Within r2SCAN + transition-state theory with r2SCAN vibrations, MoSi2 (space group I4/mmm, tetragonal) (stoichiometric composition) (remark: this method missed its lab check on diffusion in compounds; a lower path may exist; uses lower magnetic states in which it wasn't relaxed; may not be converged with the cell's size) is found to have an Arrhenius activation energy of the c-axis mass-transport diffusion coefficient of complete formula units (not a tracer coefficient) at 300 °C of 8.91 eV, a base-10 logarithm of the formula-unit diffusion coefficient for net, non-tracer transport parallel to c, in cm²/s, at 100 °C of -117.1, a base-10 logarithm of the formula-unit diffusion coefficient for net, non-tracer transport parallel to c, in cm²/s, at 300 °C of -75.1, a base-10 logarithm of the formula-unit diffusion coefficient for net, non-tracer transport parallel to c, in cm²/s, at 400 °C of -63.5, a D0 for net transport of whole formula units (not tracer), ∥ c of 2000 cm²/s and a pressure-derived activation volume Va of the formula-unit mass-transport diffusivity (non-tracer), along [001] of 1.66 atomic volumes.
An Al atom (in C4H10Al; bonded to 2 C, and to 2 O of the surface) of reacted AlEt3 (split into C4H10Al (on Hf and O) and C2H5 (on Hf)) on bare monoclinic-phase HfO2 (001) substrate (areal coverage of 0.95 per square nanometer) was studied in r2SCAN ΔSCF on r2SCAN+rVV10 geometries (remark: not checked against measurements; the surface is metastable, as it has a lower form; other products may be lower), where its Al 2p3/2 binding energy shift with respect to Al bound to 3 C in gas-phase triethylaluminum equals -0.37 eV, its initial-state part of the Al 2p3/2 shift (relative to Al bonded to 3 C in gaseous AlEt3) equals 0.87 eV and its final-state (screening) part of the Al 2p3/2 shift (relative to Al bonded to 3 C in gaseous AlEt3) equals -1.24 eV.
An O atom (bonded to 2 In and 2 Zn; 2.29 Å from the defect) at an O vacancy with one H 3.6 Å away (charge -1; as H on metal; the missing O was bonded to 2 In and 2 Zn; the metals nearest to the vacant site are In at 1.8 Å, In at 2.1 Å, Zn at 2.3 Å, Zn at 2.4 Å and In at 3.5 Å) in amorphous In-Ga-Zn oxide (In:Ga:Zn = 1:1:4) was studied in HSE06 on r2SCAN geometries (remark: such values missed their lab check; a learned potential made the glass; it may ionize in a larger cell; metals trap two of the electrons, and in HSE06 such forms are almost never as stable as charge +1), where its ¹⁷O NMR quadrupolar coupling parameter C_Q equals 1.85 MHz.
In on P's site in zinc-blende InP (space group F-43m) (net spin 1 μB at charge -1 and 0 μB at charge -2) was studied in DD-r2SCAN + one-dimensional multiphonon theory with HSE06 coupling (remark: depends on where the coupling is taken; such values missed their lab check badly, and real capture can be far faster), where its direct NMP electron capture cross section, 300 K, charge state -1 equals 1.4e-18 cm².
A Cr substitutional on Al in wurtzite AlN (space group P6_3mc, hexagonal) (q = -1, S = 2, approx. C3v) was studied in DD-PBE0 on HSE06 geometries, where its sum of Al atomic spin populations equals 0.17 electrons, its sum of Cr atomic spin populations equals 3.57 electrons and its sum of N atomic spin populations equals 0.26 electrons.
Within optB86b-vdW on r2SCAN geometries, vanadium diffusion via vacancies in Ta2N (space group P-31m, trigonal) (on the Ta sublattice, in a pair with one Ta vacancy) (remark: the same calculation in r2SCAN missed its lab check) is found to have an activation energy of diffusion at a fixed vacancy concentration of 3.28 eV.
Within r2SCAN+rVV10 on rev-vdW-DF2 geometries, an ordered monolayer of the carboxylic acid C7HF5O2 (R-COOH → RCOO* + ½ H2, R = pentafluorophenyl) on bare Ir(111) substrate (packing density 3.93 molecules/nm², 2 per supercell) (remark: not checked against measurements; a thicker slab probably binds a little more strongly) is found to have a grafting energy per molecule from the vapour onto the ungrafted surface (favourable when negative) of -1.54 eV.
SiH2N(C(CH3)(NCH3))(CH3) on Ni/Si-terminated NiSi (010) in the b < a < c axis setting was studied in rev-vdW-DF2, where its total net Bader charge summed over the adsorbate atoms equals -1.35 e, its work function shift on adsorption at 1 adsorbate per 1.16 nm² equals -0.94 eV and its wavenumber of the stiffest harmonic adsorbate mode equals 3016 1/cm.
A Si dangling bond (backed by two Si and one Ge, a centre of the Pb family) near the interface of SiO2/Si0.5Ge0.5(001) strained to Si (0.9 Å into the Si0.5Ge0.5 from interface 1, total charge 0, reaction: Si-H + H2O → Si-OH + H2) was studied in DFT (r2SCAN) (remark: one path at one site in one model; the reactants have a lower arrangement; not checked against measurements), where its forward activation energy equals 1.38 eV and its reaction energy equals -0.47 eV.
Within PBE0-D3(BJ)//ωB97X-D3(BJ), the gas-phase dissociation Cr(CO)4(CNMe) → Cr(CO)3(CNMe) + CO (CNMe: methyl isocyanide) (remark: not checked against measurements) is found to have a D_0 of 1.79 eV.
Within harmonic transition-state theory on optB88-vdW//rev-vdW-DF2, the splitting of surface-bound CH3CH2OH into surface-bound CH2CH2OH and H on the molybdenum (110) surface already carrying 2.3 cyclopentadienyl ligands per square nanometer (in-plane cell area 1.75 nm²) (remark: the same calculation in rev-vdW-DF2 missed its lab check on clean surfaces' barriers; any barrier to entering the layer is left out) is found to have a log10 of the reactive sticking coefficient at 300 °C, neglecting site blocking by the layer of -3.9.
Cd on Si's site in ZrSiO4 (space group I41/amd) was studied in DD-RSH-CAM, where its charge-state transition level (+1/-2) referenced to the VBM equals 2.95 eV and its charge-state transition level (+1/-2) under the CBM equals 5.05 eV.